{"compound": "CN/RuSi(110) (CsCl-type, Ru/Si-terminated)", "method": "RPBE//rev-vdW-DF2", "remark": "the same calculation in rev-vdW-DF2 missed its lab check", "formation energy (against CH4(g), NH3(g) and H2(g)) [eV]": 3.10}
{"compound": "fluorine-on-oxygen substitutional defect in amorphous indium-gallium-zinc oxide (In:Ga:Zn molar ratio of 1:1:2)", "system": "oxygen position formerly bound to gallium (1.83 Å) and zinc (1.95, 1.97, 2.05 Å), electron chemical potential at the CBM, atomic references ½F2 and ½O2", "method": "HSE06", "remark": "a learned potential made the glass; not checked against measurements; one site in one model", "formation energy (charge +1) [eV]": -0.33, "formation energy (charge -1) [eV]": 1.02}
{"compound": "CHNH2(ads) on the mixed Si–Ti termination of C54-TiSi2(131) (unit cell edges a < b < c)", "method": "r²SCAN+rVV10//rev-vdW-DF2", "remark": "the same calculation in rev-vdW-DF2 missed its lab check", "formation energy (against CH4(g), NH3(g) and H2(g)) [eV]": 0.46}
{"compound": "atomic C adsorbed on Rh(111) precovered with 4.0 CO per nm²", "system": "1.01 nm² cell", "method": "RPBE//rev-vdW-DF2", "remark": "the same calculation in rev-vdW-DF2 missed its lab check on clean surfaces", "formation energy (against CH4(g) and H2(g)) [eV]": 1.97, "change in adsorption energy from the clean surface (positive if weaker) [eV]": 0.21}
{"compound": "N on O's site in amorphous In-Zn oxide (In:Zn = 1:2)", "system": "at an O site originally bonded to Zn at 1.96 Å, In at 2.22 Å, In at 2.23 Å, In at 2.26 Å, Fermi level at the conduction band minimum, against ½N2 and ½O2", "method": "HSE06", "remark": "a learned potential made the glass; not checked against measurements, and a related check on crystals missed; one site in one model", "formation energy (charge +1) [eV]": 5.69, "formation energy (charge -1) [eV]": 3.95}
{"compound": "CH2C* on Al-terminated θ-CuAl2(001)", "method": "optB88-vdW//rev-vdW-DF2", "remark": "the same calculation in rev-vdW-DF2 missed its lab check", "formation energy (against CH4(g) and H2(g)) [eV]": 2.21}
{"compound": "chlorine substituting for oxygen in amorphous indium gallium oxide with In:Ga = 1:1", "system": "averaged across sites, EF at the CBM, relative to half the Cl2 and half the O2 energies", "method": "HSE06", "remark": "a learned potential made the glass; not checked against measurements; some of its traps are shallow in r2SCAN, and may ionise in a larger cell", "formation energy (charge -1) [eV]": 3.67}
{"compound": "CH2N adsorbed on Ni/Si-terminated NiSi(111)", "method": "rev-vdW-DF2", "remark": "this method missed its lab check", "formation energy (against CH4(g), NH3(g) and H2(g)) [eV]": 0.53}